{"compound": "RbBrF2", "space_group": "R-3m", "method": "PBEsol+D3(BJ)", "static dielectric constant κ": 5.0}